Calculated properties

crystal; space group; case; method; remark; result
tetragonal Cr1 K1 Na2 O4(100); I4̄2m, no. 121; 14.4 Å film; HSE06; -; magnetic moment per atom 0.12 Bohr magnetons per atom
Sr2Pd3P3; Immm; Ca substituting for Sr (next to 6 P and 8 Pd), 25% Ca; r²SCAN; -; "unit-cell edge length a 4.177 angstrom; cell parameter along the b axis 4.211 angstrom; c-axis length 34.24 angstrom; average bond length at the dopant site (14 nearest neighbors) 3.195 angstrom; ΔV_atom/V_atom -1.625 %"
tetragonal Mg1 Pd3 Sc1 Y1; I4/mmm, no. 139; -; MACE-MPA-0 (machine-learned potential); -; bulk modulus 89 GPa
CsCuTiSe3; P21/m; -; GGA-PBEsol; doubtful: the gap is so narrow that the bands may be crossed or inverted; calculated electronic band gap 0.04 eV